| Compound | Case | Method | Remark | Result |
|---|---|---|---|---|
| gaseous AlH3(NHMe2) | name: (dimethylamine)trihydridoaluminium | binary-encounter-Bethe (BEB) theory on G0W0 levels//ωB97X-D3(BJ) | this method missed its lab check | peak total electron-impact ionization cross section 12.9 Å² |
| gaseous TiF4(PH3) | name: tetrafluoro(phosphine)titanium | binary-encounter-Bethe (BEB) theory on G0W0 levels//ωB97X-D3(BJ) | not checked against measurements | peak total electron-impact ionization cross section 12.2 Å²; electron energy at the peak of the ionization cross section 98 eV |
| gaseous IrCp(CO)(py) | name: carbonyl(cyclopentadienyl)(pyridine)iridium | binary-encounter-Bethe (BEB) theory on G0W0 levels//ωB97X-D3(BJ) | not checked against measurements | peak total electron-impact ionization cross section 38.3 Å²; electron energy at the peak of the ionization cross section 72 eV |
| gaseous CoCp(C2Me2) | name: (2-butyne)(cyclopentadienyl)cobalt | binary-encounter-Bethe (BEB) theory on Hartree-Fock orbitals with an ωB97M-V threshold | not checked against measurements; its ionization threshold is unsure; a ground state's spin is unsure | peak total electron-impact ionization cross section 23.1 Å²; electron energy at the peak of the ionization cross section 77 eV |